## (2×1)-reconstructed Si(100) carrying one Br on every dimer atom, etch step (*Si)2(*SiBr)SiBr + H(g) → (*Si)(*SiBr)SiHBr + *Si• (H• breaking the Si-Si back bond), 1.18 nm² slab cell
r2SCAN+rVV10 results
zero-point correction to the adsorption energy before reaction: 0.03 eV
ZPE correction to the reaction energy (separated reactants → product): 0.20 eV